Task: estimate the DFT (r2SCAN) result for intermetallic YAu₈Zn₄ (#139).
Answer: field gradient Vzz (Y) 3.32 ×10²¹ V/m², field gradient's asymmetry (Y) 0.00, field gradient Vzz (Zn) 2.63 ×10²¹ V/m², field gradient's asymmetry (Zn) 0.74, quadrupole coupling size (Zn) 7.75 MHz and highest NQR line (Zn) 2.14 MHz